Co3(P2O7)2 (P-1) | r²SCAN+U | magnetization M 0.00 μ_B/atom
ZnCoIrO6 (P-31c) | r²SCAN+U | magnetization M 0.00 μ_B/atom